PBE+D4 run on Al3Ga2 (C2/m), indium atom occupying a gallium lattice site, 1 in 12 (remark: doubtful) finished: mean density of states in a window of roughly ±0.4 eV centred on E_F = 0.364 states/eV per atom
optB88-vdW run on Ti3ZrO8 (C2/m) finished: computed electronic band gap = 1.9 eV
r2SCAN meta-GGA run on CoZnBr4, nanosheet finished: computed electronic band gap = 1.6 eV
DFT (PBE) run on rock-salt CsCl (Fm-3m) finished: lattice parameter a = 7.076 Å [observed: a = 7.1 Å (rock-salt, high-temperature phase, above 445 C)]
DFT (PBEsol) run on (11-20)-oriented In2NAs surface (R3m), 7.7 Å film finished: electron affinity = 4.5 eV
DFT-LDA run on InKP2S7 (C2), neutral sulfur monovacancy (site 2 of 4), 33-atom cell, from the pure elements (remark: doubtful: it includes the strain energy of another functional's geometry) finished: formation energy = 1.3 eV
GFN1-xTB (tight binding) run on zinc-blende InP (F-43m) finished: longitudinal wave speed c_L in a polycrystal = 4.670 km s⁻¹, transverse wave speed c_T in a polycrystalline solid = 2.261 km s⁻¹, Debye temperature Θ_D from the average sound velocity = 253.2 K [observed: longitudinal speed of sound 5.13 km/s (zincblende, 300 K), transverse speed of sound 3.103 km/s (zincblende, 300 K, one of two shear modes), Debye temperature 420 K]
r2SCAN meta-GGA run on (010)-oriented WTa surface (Cmmm), 13.9 Å film finished: work function = 4.9 eV